{"formula": "TiN(111) with NH adsorbed at 100% of the lattice positions that the next N atoms would occupy", "case": "surface N atom (bonded to 3 Ti, and to Al of the adsorbate; level with the adsorbate-free surface's top heavy atom) beside intact adsorbed AlMe2Cl, at a coverage of 1.08/nm²", "xc": "r2SCAN+rVV10", "remark": "an idealized termination; a bond of the surface opens", "bonded N–Ti distance [Å]": 2.01, "interatomic distance of the N-Al bond (substrate to adsorbate) [Å]": 1.93}